Simulation summary

CrNi3Zn2 in P4/mmm, on the lattice of MoNi3Zn2
functional: LDA
calculated band gap: 0.00 eV

Cu2CdSiSSe3 in Cm
functional: HSE06
calculated band gap: 1.69 eV

Au3Ni in P63/mmc
functional: vdW-DF-cx
calculated band gap: 0.00 eV

strontium magnesium telluride Sr4MgTe5 in R-3m
functional: HSE06
calculated band gap: 2.41 eV

SrLaCuIn intermetallic in F-43m
functional: HSE06
calculated band gap: 0.00 eV

indium iron fluoride InFeF6 in P-1, under uniaxial strain of -1% in the [11-20] direction
functional: GGA-PBEsol
calculated band gap: 1.44 eV

RbAg2RhF6 in R-3
functional: HSE06
calculated band gap: 3.63 eV

ZnPt5P in P4/mmm
functional: HSEsol
calculated band gap: 0.00 eV